First-principles data

Formula & Symmetry & System & Theory & Remark & Result \\
\hline
O-site F dopant in a-InGaZnO₄ (3 K/ps quench) & - & EF = E_CBM, chemical potentials from ½F₂ and ½O₂, O site with bonds of 1.90 Å to Ga, 1.92 and 2.01 Å to Zn and 2.30 Å to In before substitution & HISS & a learned potential made the glass; not checked against measurements; one site in one model; a lower form of another sort isn't counted & formation energy (charge -1) 1.66 eV \\
SiO₂(101) (α-cristobalite, 4.9 single silanols/nm²) & - & band of the Si-O stretch of OH bonded to Si (mixed with the bend of OH bonded to Si; motion of the slab's own bonds; 3 modes per cell) at the reacting site before the step Hf-O-H* + ZrCl4 → Hf-O-ZrCl3* + HCl (earlier: HfCl4 binds at O-H and loses Cl as HCl, then H2O replaces the grafted group's Cl with OH, releasing HCl (three times)), 1.6 nm² supercell & rev-vdW-DF2 & - & mean length of the stretching bonds 1.633 Å \\
baddeleyite-type hafnium(IV) oxide & - & interstitial molybdenum, total spin moment of 2 μB in the +2 charge state and 1 μB in the +1 charge state, with a metastable structure in the +1 charge state & HISS & the host also self-traps holes; such values missed their lab check & vertical emission energy if radiative (hole capture at charge +1) 3.36 eV; vertical photoionization energy (hole release from charge +2) 5.25 eV \\
HfZrO4 & P21 & Mg on Hf's site, an ordered alloy & r²SCAN & - & Bader charge of the Mg atom (defect charge +2) 1.77 e; Bader charge of the Mg atom (defect charge 0) 1.77 e; Bader charge of the Mg atom (defect charge -2) 1.78 e \\
pristine Mo(110) & - & trichloro(cyclopentadienyl)hafnium adsorbed, 1.12 nm² surface unit cell & RPBE//r²SCAN+rVV10 & not checked against measurements; the adsorbed molecule has a nearly broken bond & molecular adsorption energy (negative if bound) -0.77 eV \\
additional La atom dissolved in a-SiC:H (42% H) & - & mean of per-cell minimum-energy sites & DD-PBE0 on r²SCAN geometries & not checked against measurements; the glass is a bond-switching model & transition level above valence band (+3/+1) 0.89 eV \\
gaseous SiCl(NCO)⁺ & - & doublet, cation of: chloro(isocyanato)silicon & ωB97X-D3(BJ) & - & Si-Cl distance 1.963 Å; Si-N distance 1.630 Å; Cl-Si-N angle 119 degrees \\
bare Cu(111) & - & (cyclopentadienyl)tris(dimethylamido)hafnium adsorbed on a full inhibitor layer of butylamine (bound by BuNH2 → C4H10N* + ½ H2; 6.1 per nm²), less one molecule per cell,, 1.48 nm² cell & r²SCAN+rVV10 & not checked against measurements & molecular adsorption energy (negative if bound) -0.56 eV \\
dissociative ionization of gaseous BF(OH) into B(OH) + F⁺ + 2 e⁻ by electron impact & - & - & B2GP-PLYP-D3(BJ)//ωB97X-D3(BJ) & not checked against measurements & thermochemical threshold energy at 0 K 22.51 eV \\
amorphous indium-zinc oxide (1:3 In:Zn) & - & Zn atom (bonded to 4 O at 1.96 to 2.03 Å) (the lower in coupling of 2 such), defect-free, melt-quenched sample 4 & r²SCAN with semicore states & such values missed their lab check; a learned potential made the glass & quadrupole coupling C_Q of ⁶⁷Zn 9.7 MHz \\
tetragonal (P42/nmc) ZrO₂:Sc with Sc at a cation-site fraction of 6.25% and compensating V_O at an O-site fraction of 1.56% & - & in-plane lattice fixed to the polar phase's (111) plane at -2% biaxial strain, most stable orientation of this phase, one Zr₃₀Sc₂O₆₃ special quasirandom structure & GGA-PBEsol & not checked against measurements & mean optical permittivity 5.51 \\
MoPt₂Si₃ & Pmc2₁ & at the r2SCAN equilibrium geometry, lattice constants ordered a < c < b & r²SCAN with spin–orbit coupling & - & ballistic conductance per area (across the (111) plane) 0.334 ×10¹⁵ S/m² \\